DFT results

PBE run on lithium bismuthate (LiBiO3) in R-3c, (0001)-plane biaxial strain: +1% finished: strain normal to the (0001) plane = -0.878 %
PBEsol run on hexagonal perovskite rubidium nickel chloride, (0001)-plane biaxial strain: -1% finished: strain normal to the (0001) plane = 0.340 %